We ran r2SCAN on an O atom (bonded to 2 In and 1 Ga; 3.32 Å from the defect) at an O vacancy holding one H (charge -1; as H on metal; the missing O was bonded to 2 In and 1 Ga; nearest metals Ga at 2.0 Å, In at 2.6 Å, In at 2.9 Å, Ga at 2.9 Å and Zn at 3.3 Å) in amorphous InGaZnO4 of low density (5.53 g/cm³) (remark: such values missed their lab check; a learned potential made the glass; metals trap two of the electrons, and in HSE06 such forms are almost never as stable as charge +1) and found that its ¹⁷O quadrupole coupling constant (C_Q) is 5.31 MHz and its η_Q is 0.48.